DFT results

C2H4(ads) → 2 CH2(ads) on Ni(111) by rev-vdW-DF2 (remark: not checked against measurements) → energy change of the surface reaction, each species adsorbed on its own 0.41 eV
amorphous Ga-Zn oxide (Ga:Zn = 5:1), O atom (bonded to 3 Ga; 3.48 Å from the defect) at an O vacancy (charge +2; the missing O was bonded to 1 Ga and 2 Zn; nearest metals Ga at 2.3 Å, Zn at 2.9 Å, Ga at 2.9 Å, Zn at 2.9 Å and Ga at 3.3 Å) by r²SCAN (remark: not checked against measurements; a learned potential made the glass; without the cell's charged background, about 0.2 eV higher per unit of positive charge; with the core hole its sign may differ) → ΔE_B(O 1s, initial state) with respect to the pristine-film O average 0.06 eV, O 1s binding energy shift without final-state effects, relative to the same atom in the absence of the defect -0.02 eV
monoclinic HfO2 (P21/c), interstitial F next to interstitial H, charge -1, spin 1/2, about C1 symmetry, nucleus: O with 4 Hf at 2.14 to 2.27 Å, 2.15 Å from the atom with the most spin by HSE06 (remark: this charge is never the stable one) → isotropic hyperfine parameter a for ¹⁷O -1.72 MHz, ¹⁷O anisotropic HFCC A_aniso (A∥ = A_iso + 2A_aniso) -6.59 MHz, ¹⁷O quadrupole coupling constant 0.33 MHz, quadrupole asymmetry parameter 0.26, N↑ − N↓ in the atom's Voronoi cell 0.081 electrons, p contribution to the site's PAW-sphere spin magnetisation 0.018 electrons
Sc/Ta co-substituted ZrO2 (monoclinic, P21/c) with cation fractions of 6.25% and 6.25%, respectively, fully relaxed, single Zr28Sc2Ta2O64 SQS by HSE06 on r2SCAN+rVV10 geometries (remark: not checked against measurements) → energy above the polar orthorhombic phase (Pca2_1) -62.8 meV per formula unit
polar orthorhombic (Pca21) HfO2 with Sr on 3.12% of the cation sites and compensating vacancies on 1.56% of the O sites, (111) film at -3% biaxial strain, one quasi-random Hf31SrO63 cell, single domain, axis 1 the long one and 3 along the polarization as counted from fluorite by PBEsol (remark: not checked against measurements) → elastic stiffness constant C44 90 GPa, elastic stiffness constant C55 93 GPa, elastic stiffness constant C66 128 GPa
gas-phase dissociative ionization e⁻ + Hf(EtCp)(NMe2)3 → Hf(EtCp)(NMe2)2 + NMe2⁺ + 2 e⁻ by r2SCAN-D4//ωB97X-D3(BJ) (remark: not checked against measurements; a ground state's spin is unsure; the ion is taken intact, though it has a lower isomer) → 0 K thermochemical threshold energy 12.23 eV
non-crystalline In-Ga oxide of metal composition In:Ga = 3:1, O atom (bonded to 2 In and 1 Ga at 1.83 to 2.11 Å) (the lower in coupling of 2 such), quenched sample no. 2, free of defects by r2SCAN with semicore states (remark: such values missed their lab check; a learned potential made the glass) → ¹⁷O quadrupolar coupling constant C_Q 5.20 MHz
Cr + Ni system (two neutral atoms in free space), spin-polarized (unrestricted), lowest state found by scalar-relativistic r2SCAN (remark: spin-contaminated, so the true ground state's may differ) → net number of unpaired spins at a separation of 1.8 Å 4, net number of unpaired spins at a separation of 2 Å 4
Si(CH3)3(OC(CH3)(CHC(CH3)(O))) adsorbed on Mo(110) by RPBE//rev-vdW-DF2 (remark: the same calculation in rev-vdW-DF2 missed its lab check) → surface binding energy of the adsorbate, E_b (negative if bound) -0.72 eV, formation energy relative to CH4(g), H2O(g), SiH4(g) and H2(g) 6.35 eV
aqueous cleavage of the Sn-O bond of Sn(OH)3-OSn(OH)3 (a cluster model of SnO2) by oxalic acid, 3 additional explicit H₂O, etchant at 1 mol L⁻¹, path starting with binding of the new group at the metal center by ωB97M-V/SMD//B3LYP-D4 (remark: this method missed its lab check; includes the metal's uptake of water; the metal may hold too few waters; forms with a further bridge, which can be much lower, were left out) → G(INT3) − G(separated reactants) at 25 °C with the bond intact and a new non-water group bound to the metal -154.5 kJ mol⁻¹, ΔG_PC relative to isolated reactants (T = 25 °C) -108.0 kJ mol⁻¹
the gas-phase reaction InF3(OH2) → InF3 + H2O by a collision-limit estimate on r2SCAN-D4//PBE0-D3(BJ) (remark: not checked against measurements) → log10(k∞,max/s⁻¹) at 200 °C 5.6, log10(k∞,max/s⁻¹) at 300 °C 7.4, log10(k∞,max/s⁻¹) at 400 °C 8.7
non-crystalline In–Ga–Zn oxide with [In]:[Ga]:[Zn] = 1:3:6, Zn atom (bonded to 4 O; 2.58 Å from the defect) at an O vacancy (charge +2; the missing O was bonded to 1 In and 2 Zn; nearest metals In at 2.3 Å, Zn at 2.6 Å, Zn at 2.9 Å, Zn at 2.9 Å and Zn at 3.1 Å) by HSE06 on r2SCAN geometries (remark: such values missed their lab check; a learned potential made the glass) → ⁶⁷Zn C_Q 36.9 MHz
SiCl4 adsorbed on α-cristobalite SiO2(101) with 2.4 OSiMe3 and 2.4 OH per nm², coverage 0.61 per nm², intact by CCSD(T)-corrected RPA+rSE//r2SCAN+rVV10 (remark: not checked against measurements; distant slab atoms move, so it may depend on the cell's size; one of several forms of this termination) → adsorption energy, negative when adsorption is favourable -0.39 eV
a-InGaZnO4 cooled at a rate of 270 × 10¹² K/s, O vacancy (charge +1; the missing O was bonded to 2 In and 2 Zn; nearest metals Zn at 1.9 Å, In at 2.2 Å, In at 2.3 Å, Zn at 2.5 Å and Zn at 3.2 Å) by HSE06 (remark: not checked against measurements; a learned potential made the glass) → energy relative to the average of the two neighboring charge states (positive if this form is never stable) 0.40 eV
amorphous silicon oxycarbide with 9% C and no H (modelled as Si42C10O64), one H2O molecule, at one cell's bottleneck, centred 2.4 Å from the nearest atom of the undisturbed glass, closest contact H to O 1.98 Å by rev-vdW-DF2 on r2SCAN+rVV10 geometries (remark: not checked against measurements; the glass is a bond-switching model; for the intact gas, which may also react with the glass; the gas only turns or shifts at the saddle; the top is approximate, as no saddle converged) → overall permeation barrier along the optimal minimum-energy path (MEP) through the glass, referenced to the isolated gas species 0.00 eV, migration barrier from the lowest-energy site to the highest saddle point on the most favorable path through the glass 0.74 eV
SiI2CH3* dissociation to CH3* and SiI2* on the silicon-terminated (021) surface of C49-phase TiSi2 (a < c < b setting) by optB88-vdW//rev-vdW-DF2 (remark: not checked against measurements; an adsorbate has partly split) → energy change of the surface reaction, each species adsorbed on its own -0.23 eV
Cl-covered Si0.5Ge0.5(100) surface (2×1, 1 Cl on each dimer atom), etch step (*Ge)2(*GeCl)SiCl + HCl(g) → (*Ge)(*GeCl)SiCl2 + *GeH (HCl breaking the Si-Ge back bond), reacting Si: initial d(Si-Cl) = 2.04 Å, d(Si-Ge) = 2.38, 2.39, 2.46 Å, 2.38 Å bond broken, 1.22 nm² supercell by r2SCAN+rVV10 (remark: not checked against measurements; one random arrangement of the alloy) → energy change on adsorption of the intact reactant (negative if bound) -0.17 eV, reaction energy from separated reactants to product 0.26 eV, product energy relative to the separated reactants at the best site found 0.06 eV
gas-phase reaction RuI3 → RuI2 + I by a collision-limit estimate on ωB97M-V//PBE0-D3(BJ) with Lindemann falloff (remark: not checked against measurements; spin-orbit coupling is treated only roughly) → upper bound on the rate constant as log10(k/s⁻¹), 300 °C, 100 Pa N2 -0.2
amorphous In-Ga oxide (In:Ga = 1:5), In atom (bonded to 6 O; 3.70 Å from the defect) at an O vacancy holding one H (charge -1; as H on metal; the missing O was bonded to 3 Ga; nearest metals Ga at 1.6 Å, In at 1.8 Å, Ga at 2.1 Å, Ga at 3.1 Å and Ga at 3.4 Å) by HSE06 on r2SCAN geometries (remark: such values missed their lab check, which had only other elements; a learned potential made the glass; metals trap two of the electrons, and in HSE06 such forms are almost never as stable as charge +1; the sign means little, as η is near 1) → quadrupole coupling constant C_Q of ¹¹⁵In 231 MHz
the aqueous half-reaction [Fe(NH3)4(H2O)2]³⁺ + e⁻ ⇌ [Fe(NH3)4(H2O)2]²⁺ by PBE0-D3(BJ)/SMD//B3LYP-D4 with 12 explicit outer waters (remark: the method's mean absolute error on like measurements is 0.19 V; a species may have a lower form) → standard reduction potential on the SHE scale 0.89 V
bare W(110) versus 4H-SiC(0001), with one H on each top Si atom, initial uptake of tetrakis(dimethylamido)hafnium after the inhibitor aniline (100 Pa; a full layer wherever it stays), precursor pressure at the surface 10 Pa by transition-state theory on rev-vdW-DF2//r2SCAN+rVV10 (no better than guessing on published processes) (remark: this method missed its lab check on sticking probabilities; first steps on ideal surfaces, not a film's selectivity; this approach missed its lab check on selectivity; uptake on H-terminated SiC is rough; uptake on W(110) is rough) → log10 of the uptake rate on W(110) over that on H-terminated SiC (150 °C) 8.9, log10 of the uptake rate on W(110) over that on H-terminated SiC (250 °C) 6.9, log10 of the uptake rate on W(110) over that on H-terminated SiC (350 °C) 5.6
reaction AlH(MeCp)* → AlH* + (MeCp)* on Al/Sc-terminated Al3Sc(111) by harmonic transition-state theory on rev-vdW-DF2 (remark: this method missed its lab check on barriers) → log10 of the forward rate constant in s⁻¹ at 200 °C 6.9, log10 of the forward rate constant in s⁻¹ at 300 °C 8.0, log10 of the forward rate constant in s⁻¹ at 400 °C 8.8, log10 of the reverse rate constant in s⁻¹ at 300 °C, per site at unit coverages 5.2
adlayer of TiCp on Si-terminated TiSi(210) (axes b < c < a), simulation cell of 0.97 nm² in the surface plane by RPBE//rev-vdW-DF2 (remark: not checked against measurements) → E_f per adsorbate at 1.0 nm⁻² (average, referenced to Ti(s), CH4(g) and H2(g)) 5.50 eV, E_f per adsorbate at 2.1 nm⁻² (average, referenced to Ti(s), CH4(g) and H2(g)) 5.68 eV, E_f per adsorbate at 4.1 nm⁻² (average, referenced to Ti(s), CH4(g) and H2(g)) 5.94 eV
Rh (Fm-3m), free-standing 0.66 nm thick (111) film, 3 atomic layers, with 8 F atoms/nm² adsorbed in an ordered layer on the top face, 300 K, current along [1-21] by r²SCAN (remark: not checked against measurements) → ballistic conductance per unit width at E − E_F = -0.2 eV 14.5 G₀/nm, ballistic conductance per unit width at E − E_F = -0.1 eV 14.7 G₀/nm, ballistic conductance per unit width at E − E_F = +0.1 eV 12.7 G₀/nm, ballistic conductance per unit width at E − E_F = +0.2 eV 13.3 G₀/nm
the gas-phase ion-pair formation e⁻ + Ru(C6H6)(chd) → Ru(chd)⁻ + C6H6⁺ + e⁻, chd: 1,3-cyclohexadiene by ωB97M-V//ωB97X-D3(BJ) (remark: not checked against measurements) → 0 K thermochemical threshold energy 11.83 eV
Ir (iridium) (#225), large monolayer island on the (111) surface, unreconstructed, Wulff construction at 0 K from the close-packed A (square microfacet) and B (triangular microfacet) steps and the open step along [11-2] by r2SCAN+rVV10 on rescaled PBEsol geometries (remark: this method missed its lab check) → greatest island width divided by narrowest island width 1.15, fraction of the island perimeter made up of A steps 40 %, B-step fraction of the island perimeter 60 %, open [11-2] step share of the island perimeter 0.0 %
polar orthorhombic (Pca21) ZrO2 with Sn on 18.8% of the cation sites, stress-free, one quasi-random Zr26Sn6O64 cell, lowest unconstrained path found for polarization reversal in 32 formula units by LDA (remark: not checked against measurements) → ΔE_sw (switching barrier) 26.1 meV per formula unit
otherwise H-covered Ge(110), reaction SnH4(g) → SnH3* + H* (dissociative adsorption) at two bonded surface atoms (bare Ge and bare Ge), 1.36 nm² cell by HSE06-D3(BJ)//r2SCAN+rVV10 with a CCSD(T) cluster correction (remark: r2SCAN+rVV10 missed its lab check on barriers) → activation energy from the adsorbed state 0.40 eV, E_TS relative to separated reactants -0.12 eV, backward reaction barrier 2.04 eV, energetic span δE, max(E_j − E_i) with state j after state i 0.40 eV
Ru_5 cluster on the clean wurtzite ZnO(10-10) surface, no chemical reaction with the support by r2SCAN+rVV10 (remark: this method missed its lab check; the flat form isn't level) → energy of the heaped or upright form less the flat-lying form -0.08 eV
NiSi (nickel monosilicide) (#62), free-standing 0.67 nm thick (010) film, 4 atomic planes, ordered array of 3.5 O adatoms per nm² on the upper surface, at 300 K, current flow in the [001] direction by RPBE on rescaled r2SCAN geometries (remark: not checked against measurements) → ballistic electrical conductance per unit transverse length 2.83 G₀/nm, Sharvin conductance per unit area 0.323 ×10¹⁵ S/m², ballistic G/A as a fraction of the bulk value 0.660, conductivity ratio σ/σ_bulk assuming equal, constant relaxation times 0.282, fraction of the adsorbate-free film's ballistic conductance along the same lattice direction 0.709
F-43m 3C-SiC with As impurities filling 3.12% of the Si sites (N_As = 1.5×10²¹ cm⁻³), periodically repeated neutral dopants, lattice constants fixed at the undoped r2SCAN values, no SOC by HSE06 on r2SCAN geometries (remark: not checked against measurements) → valence-band shift ΔE_v relative to the undoped crystal, aligned at the host cores -0.055 eV, remaining spectral weight at the top of the valence band 100 %, As contribution to the valence band maximum 0.6 %, doping-induced conduction band edge shift (aligned at the host cores) -0.097 eV, remaining spectral weight at the bottom of the conduction band 100 %, percentage contribution of arsenic to the conduction band minimum (CBM) 3.6 %
H2O/AlN(10-10)-(NH2,H) with one NH2 on every top Al and one H on every top N, coverage 1.08 × 10¹⁴ cm⁻², molecular state by r2SCAN+rVV10 → shortest donor-H-to-acceptor distance in O-H···N hydrogen bonds from the adsorbate 1.99 Å, largest change in O–H bond distance upon adsorption 0.023 Å